Calculated properties

## As₂Te₃ (arsenic(III) telluride) (P-31c), scheme: MBD, parts: layers
HSE06+TS (on r2SCAN+rVV10's structures) results
exfoliation energy per unit area (HSE06+TS-vdW): 14.8 meV/Å²